Calculated properties

Calculations on a Zn atom (bonded to 5 O; to 4 O without the defect; 3.75 Å from the defect) at an O vacancy holding one H (charge +1; as H on metal; the missing O was bonded to 2 In and 2 Zn; nearest metals In at 2.0 Å, Zn at 2.2 Å, Zn at 2.2 Å, In at 2.6 Å and Zn at 3.2 Å) in amorphous InGaZnO4 with HSE06 on r²SCAN geometries (remark: such values missed their lab check; a learned potential made the glass) yield a ⁶⁷Zn quadrupole coupling constant (C_Q) of 21.9 MHz.